{"compound": "an isolated pair of neutral H and In atoms", "system": "lowest electronic state found, the interaction energy over the bare nuclei's repulsion", "method": "scalar-relativistic r2SCAN", "remark": "not checked against measurements", "screening function Φ(R = 0.05 Å)": 0.651, "screening function Φ(R = 0.07 Å)": 0.569, "screening function Φ(R = 0.1 Å)": 0.472, "screening function Φ(R = 0.125 Å)": 0.408, "screening function Φ(R = 0.15 Å)": 0.356, "screening function Φ(R = 0.2 Å)": 0.282}
{"compound": "isolated system of one neutral magnesium atom and one neutral yttrium atom", "system": "lowest-energy electronic solution found, interaction potential in units of the bare nucleus–nucleus Coulomb energy", "method": "scalar-relativistic r2SCAN", "remark": "not checked against measurements", "screening function Φ(R = 3 Å)": -0.000113}
{"compound": "an isolated pair of neutral F and Si atoms", "system": "lowest electronic state found, the interaction energy over the bare nuclei's repulsion", "method": "scalar-relativistic r2SCAN", "remark": "not checked against measurements", "screening function Φ(R = 0.35 Å)": 0.166, "screening function Φ(R = 0.4 Å)": 0.134, "screening function Φ(R = 0.45 Å)": 0.110, "screening function Φ(R = 0.5 Å)": 0.0923, "screening function Φ(R = 0.6 Å)": 0.0685, "screening function Φ(R = 0.7 Å)": 0.0506}
{"compound": "isolated system of one neutral niobium atom and one neutral platinum atom", "system": "lowest-energy electronic solution found, interaction potential in units of the bare nucleus–nucleus Coulomb energy", "method": "scalar-relativistic r2SCAN", "remark": "not checked against measurements", "screening function Φ(R = 0.35 Å)": 0.0814, "screening function Φ(R = 0.4 Å)": 0.0639, "screening function Φ(R = 0.45 Å)": 0.0502, "screening function Φ(R = 0.5 Å)": 0.0395, "screening function Φ(R = 0.6 Å)": 0.0256, "screening function Φ(R = 0.7 Å)": 0.0173}
{"compound": "isolated system of one neutral aluminum atom and one neutral barium atom", "system": "lowest-energy electronic solution found, interaction potential in units of the bare nucleus–nucleus Coulomb energy", "method": "scalar-relativistic r2SCAN", "remark": "not checked against measurements", "screening function Φ(R = 2 Å)": 0.000675, "screening function Φ(R = 2.2 Å)": 0.000268, "screening function Φ(R = 2.4 Å)": -1.47e-05, "screening function Φ(R = 2.6 Å)": -0.000226}
{"compound": "an isolated pair of neutral Mn and Zr atoms", "system": "lowest electronic state found, the interaction energy over the bare nuclei's repulsion", "method": "scalar-relativistic r2SCAN", "remark": "not checked against measurements", "screening function Φ(R = 0.25 Å)": 0.178, "screening function Φ(R = 0.3 Å)": 0.141, "screening function Φ(R = 0.35 Å)": 0.109, "screening function Φ(R = 0.4 Å)": 0.0867, "screening function Φ(R = 0.45 Å)": 0.0701, "screening function Φ(R = 0.5 Å)": 0.0570}
{"compound": "an isolated pair of neutral Ar and Tl atoms", "system": "lowest electronic state found, the interaction energy over the bare nuclei's repulsion", "method": "scalar-relativistic r2SCAN", "remark": "not checked against measurements; lacks spin-orbit coupling, which matters here", "screening function Φ(R = 2.8 Å)": 2.75e-05, "screening function Φ(R = 3 Å)": 9.29e-06, "screening function Φ(R = 3.25 Å)": -9.04e-07}
{"compound": "isolated system of one neutral argon atom and one neutral cobalt atom", "system": "lowest-energy electronic solution found, interaction potential in units of the bare nucleus–nucleus Coulomb energy", "method": "scalar-relativistic r2SCAN", "remark": "not checked against measurements", "screening function Φ(R = 0.2 Å)": 0.263, "screening function Φ(R = 0.25 Å)": 0.206, "screening function Φ(R = 0.3 Å)": 0.160, "screening function Φ(R = 0.35 Å)": 0.125, "screening function Φ(R = 0.4 Å)": 0.0995, "screening function Φ(R = 0.45 Å)": 0.0807}
{"compound": "an isolated pair of neutral Ti and Mo atoms", "system": "lowest electronic state found, the interaction energy over the bare nuclei's repulsion", "method": "scalar-relativistic r2SCAN", "remark": "not checked against measurements; r2SCAN's free Ti atom has a configuration that isn't the lowest in CCSD(T)", "screening function Φ(R = 1.5 Å)": 0.000426, "screening function Φ(R = 1.6 Å)": 6.46e-05, "screening function Φ(R = 1.8 Å)": -0.000212, "screening function Φ(R = 2 Å)": -0.000296}
{"compound": "an isolated pair of neutral Li and Ca atoms", "system": "lowest electronic state found, the interaction energy over the bare nuclei's repulsion", "method": "scalar-relativistic r2SCAN", "remark": "not checked against measurements", "screening function Φ(R = 1.3 Å)": 0.0128, "screening function Φ(R = 1.4 Å)": 0.0101, "screening function Φ(R = 1.5 Å)": 0.00816, "screening function Φ(R = 1.6 Å)": 0.00684, "screening function Φ(R = 1.8 Å)": 0.00495, "screening function Φ(R = 2 Å)": 0.00340}
{"compound": "isolated system of one neutral nickel atom and one neutral rhodium atom", "system": "lowest-energy electronic solution found, interaction potential in units of the bare nucleus–nucleus Coulomb energy", "method": "scalar-relativistic r2SCAN", "remark": "not checked against measurements", "screening function Φ(R = 1.3 Å)": 0.00179, "screening function Φ(R = 1.4 Å)": 0.00109, "screening function Φ(R = 1.5 Å)": 0.000610, "screening function Φ(R = 1.6 Å)": 0.000275, "screening function Φ(R = 1.8 Å)": -9.27e-05, "screening function Φ(R = 2 Å)": -0.000235}
{"compound": "isolated system of one neutral nitrogen atom and one neutral krypton atom", "system": "lowest-energy electronic solution found, interaction potential in units of the bare nucleus–nucleus Coulomb energy", "method": "scalar-relativistic r2SCAN", "remark": "not checked against measurements", "screening function Φ(R = 1.5 Å)": 0.00213, "screening function Φ(R = 1.6 Å)": 0.00171, "screening function Φ(R = 1.8 Å)": 0.00136, "screening function Φ(R = 2 Å)": 0.00107, "screening function Φ(R = 2.2 Å)": 0.000623, "screening function Φ(R = 2.4 Å)": 0.000345}
{"compound": "an isolated pair of neutral Al and Zn atoms", "system": "lowest electronic state found, the interaction energy over the bare nuclei's repulsion", "method": "scalar-relativistic r2SCAN", "remark": "not checked against measurements", "screening function Φ(R = 0.2 Å)": 0.265, "screening function Φ(R = 0.25 Å)": 0.210, "screening function Φ(R = 0.3 Å)": 0.165, "screening function Φ(R = 0.35 Å)": 0.130, "screening function Φ(R = 0.4 Å)": 0.104, "screening function Φ(R = 0.45 Å)": 0.0836}
{"compound": "isolated system of one neutral rubidium atom and one neutral barium atom", "system": "lowest-energy electronic solution found, interaction potential in units of the bare nucleus–nucleus Coulomb energy", "method": "scalar-relativistic r2SCAN", "remark": "not checked against measurements", "screening function Φ(R = 2.4 Å)": 0.000267, "screening function Φ(R = 2.6 Å)": 0.000166, "screening function Φ(R = 2.8 Å)": 0.000106, "screening function Φ(R = 3 Å)": 6.63e-05, "screening function Φ(R = 3.25 Å)": 3.26e-05, "screening function Φ(R = 3.5 Å)": 1.02e-05}
{"compound": "isolated system of one neutral rhenium atom and one neutral mercury atom", "system": "lowest-energy electronic solution found, interaction potential in units of the bare nucleus–nucleus Coulomb energy", "method": "scalar-relativistic r2SCAN", "remark": "not checked against measurements", "screening function Φ(R = 0.45 Å)": 0.0411, "screening function Φ(R = 0.5 Å)": 0.0318, "screening function Φ(R = 0.6 Å)": 0.0196, "screening function Φ(R = 0.7 Å)": 0.0127, "screening function Φ(R = 0.8 Å)": 0.00839, "screening function Φ(R = 0.9 Å)": 0.00565}
{"compound": "an isolated pair of neutral Br and Os atoms", "system": "lowest electronic state found, the interaction energy over the bare nuclei's repulsion", "method": "scalar-relativistic r2SCAN", "remark": "not checked against measurements", "screening function Φ(R = 0.35 Å)": 0.0829, "screening function Φ(R = 0.4 Å)": 0.0649, "screening function Φ(R = 0.45 Å)": 0.0516, "screening function Φ(R = 0.5 Å)": 0.0409, "screening function Φ(R = 0.6 Å)": 0.0257, "screening function Φ(R = 0.7 Å)": 0.0168}